According to r²SCAN+rVV10 with HSE06 band edges, cubic RbI(110) covered by fcc Au(110), lattice match 4 (remark: this method failed a lab check: a barrier's change between two metals on one substrate) has an electron barrier of 2.06 eV and a hole barrier of 2.54 eV.
According to r²SCAN+rVV10, Fm-3m NaCl(100) on P-43m Cu3VSe4(100) has a shortest distance across of 2.43 Å.
At the r²SCAN+rVV10 with HSE06 band edges level, rock-salt LiF(100) on orthorhombic AlO2H(100) shows a valence offset (film less substrate) of -1.25 eV and a conduction offset (film less substrate) of 2.75 eV.
At the vdW-DF-cx level, Sc2Mg2N in P-3m1 shows a volume of 19 Å³/atom.
At the r²SCAN+rVV10 level, Pt(111) bonded to SrMoO4(112) shows a spacing of 1.92 Å.
At the r²SCAN+rVV10 level, trigonal MgBr2(0001) covered by hexagonal LaZn5(10-10), lattice match 2 (remark: this method failed a lab check: work of separation) shows a work of separation of 0.261 J/m².
At the HSE06+SOC level, the Ga0.125In0.875As/In0.25Al0.75As0.75Sb0.25 heterojunction, pseudomorphic on In0.625Al0.375As(001) shows an electron barrier from the first layer into the second of 1.04 eV, a hole barrier from the first layer into the second of 0.130 eV, a theoretical first layer's gap of 0.362 eV and a theoretical second layer's gap of 1.53 eV.
At the r²SCAN+rVV10 level, Fm-3m Ni(100) on Fm-3m PaN(100) shows a work of separation of 3.78 J/m², a shortest distance across of 2.69 Å and a contact potential of 2.33 eV.
According to r²SCAN+rVV10 with HSE06 band edges, Pnma PdSi(111) on Pm-3m KTaO3(110) (remark: this method failed a lab check: a barrier's change between two metals on one substrate) has an electron barrier of -0.252 eV and a hole barrier of 3.68 eV.
At the r²SCAN+rVV10 level, cubic CaO(100) covered by hexagonal La(0001) (remark: this method failed a lab check: work of separation) shows a work of separation of 0.749 J/m².
At the r²SCAN+rVV10 with HSE06 band edges level, P63/mmc Ho(10-10) on Fm-3m LiF(100) (remark: this method failed a lab check: a barrier's change between two metals on one substrate; 4f levels left out) shows an electron barrier of 4.07 eV and a hole barrier of 7.77 eV.
According to r²SCAN+rVV10, tetragonal AgYTe2(100) covered by tetragonal MgF2(110), lattice match 2 has a work of separation of 0.357 J/m², a shortest distance across of 2.22 Å and an interface dipole of -0.727 eV.
At the r²SCAN+rVV10 with HSE06 band edges level, hexagonal AlN(11-20) covered by orthorhombic Ru4Si3(001), lattice match 2 (remark: this method failed a lab check: a barrier's change between two metals on one substrate) shows an electron barrier of 3.01 eV and a hole barrier of 2.63 eV.
At the r²SCAN+rVV10 with HSE06 band edges level, fluorite ThO2(110) covered by hexagonal Zr5Ge3(10-10), lattice match 2 (remark: this method failed a lab check: a barrier's change between two metals on one substrate) shows an electron barrier of 1.07 eV and a hole barrier of 4.96 eV.
According to r²SCAN+rVV10, tetragonal ZnF2(110) covered by B2 VTc(110) has a shortest distance across of 2.04 Å and an interface dipole of -0.887 eV.
According to r²SCAN with HSE06 band edges, TaC on BeTe(110) (remark: this method failed a lab check: a barrier's change between two contacts on one III–V crystal; this method failed a lab check: a barrier's change between two nitrides or other such compounds on Si or Ge) has an electron barrier of 1.70 eV and a hole barrier of 0.706 eV.
According to DFT-r2SCAN, Ta2N3F in P-1 has a magnetic moment of 0.0 μB/atom.
At the r²SCAN+rVV10 level, R-3m PtCoO2(0001) on F-43m ZnS(111)A (remark: this method failed a lab check: work of separation) shows a work of separation of 2.50 J/m².
According to HSE06+SOC, the In0.5Al0.125Ga0.375As/In0.4375Al0.5625As0.75P0.25 heterojunction, pseudomorphic on InP(001) has an electron barrier from the first layer into the second of 0.586 eV, a hole barrier from the first layer into the second of 0.260 eV, a theoretical first layer's gap of 0.825 eV and a theoretical second layer's gap of 1.67 eV.
At the r²SCAN+rVV10 level, rhombohedral CdCl2(0001) covered by hexagonal Ru(10-10) shows a shortest distance across of 2.50 Å and an interface dipole of -0.114 eV.
At the r²SCAN+rVV10 with HSE06 band edges level, cubic RbF(100) on rhombohedral Ba3Nb2O8(01-12) shows a valence offset (film less substrate) of -1.16 eV and a conduction offset (film less substrate) of 0.388 eV.
At the r²SCAN+rVV10 with HSE06 band edges level, tetragonal ZnF2(100) on tetragonal TeO2(101) shows a valence offset (film less substrate) of -2.60 eV and a conduction offset (film less substrate) of -0.573 eV.
According to r²SCAN+rVV10, trigonal La2O3(0001) covered by AlB2-type YbSi2(10-11) (remark: this method failed a lab check: work of separation) has a work of separation of 1.02 J/m².
According to r²SCAN+rVV10, cubic Sc2O3(100) covered by cubic ScN(100) has a work of separation of 1.19 J/m², a shortest distance across of 2.04 Å and an interface dipole of 0.274 eV.